First-principles data

* rock salt HfC, iridium substitutional on hafnium, 1 in 16: DFT-HSE06 DOS within ~0.4 eV of E_F 0.186 states/eV per atom
* TiSnS3Se, neutral Se vacancy (next to 2 Sn and 1 Ti) in a sheet, 36-atom cell: HSE12s (remark: doubtful) theoretical maximum gap around the Fermi energy 1.270 eV, theoretical energy gap between occupied and unoccupied states 1.270 eV